Computed values

rhombohedral Mo<sub>2</sub>Ti<sub>3</sub>C<sub>2</sub>N<sub>3</sub> (No. 160), at 8 GPa / r²SCAN / relative volume variation: -2.494 %